Within r²SCAN, hexagonal Sc6RuTe2 (scandium ruthenium telluride) (P-62m) is found to have an enthalpy of formation of -0.79 eV atom⁻¹.
V2AlC MAX phase was studied in phonons alone in r2SCAN, at 300 K, where its r2SCAN electron mean free path at room temperature equals 7.0 nm.
Within HSE06, tetragonal ordered Mg0.5Hg0.5Se (I-42d) is found to have a calculated bandgap energy of 1.65 eV.
Within r²SCAN, the (021) surface of Mg2Nb2O7 (C2/m) is found to have a surface energy γ of 0.78 J/m2.
orthorhombic ordered Mg0.8Hg0.2S (Cmc21) (temperature: 300) was studied in Boltzmann equation in r2SCAN, where its κ_l,avg (300 K, phonon BTE, r2SCAN) equals 3.62 W m-1 K-1, its smallest eigenvalue of the κ_L tensor at room temperature (r2SCAN-BTE) equals 2.38 W m-1 K-1, its ratio of maximum to minimum directional lattice thermal conductivity at room temperature from the Boltzmann transport equation with the r2SCAN functional equals 2.18, its mean relative phonon linewidth at room temperature (r2SCAN) equals 1.6 % and its relative coherence contribution to the lattice thermal conductivity at room temperature (r2SCAN) equals 8.36 %.
The (111) facet of AuCu3-type YTl3 (Pm-3m) was studied in r²SCAN, where its surface energy γ equals 0.55 J/m2.
Within anisotropic Eliashberg theory in r2SCAN, Cu8In (I4/mmm) is found to have an anisotropic Eliashberg T_c (r2SCAN, with any spin-orbit correction) of 0.0 K.
Within r²SCAN, the (201) facet of orthorhombic VRh intermetallic (Cmmm) is found to have a workfunction of 4.37 eV.
tetragonal Cu2MgSnS4 (copper magnesium tin sulfide) (P-42m) was studied in r²SCAN, where its modulus of elasticity in shear equals 27 GPa and its E equals 73 GPa.
monoclinic In2TeSe4 (C2/m) (temperature: 300, bands: hse06, carriers: electrons, doping: 19) was studied in perturbation theory (r2SCAN), where its electronic contribution to the dielectric constant as entered in AMSET equals 8.9.
orthorhombic DyFe2SiC (Cmcm) was studied in r²SCAN (remark: 4f moments left out), where its net magnetization equals 0.00 μ_B/atom.
Within PBEsol, tetragonal CaRhBi2 intermetallic (P4/nmm) (wavelength: 633, thickness: 10) is found to have an a* minus b* in the CIE L*a*b* colour space of -11.3.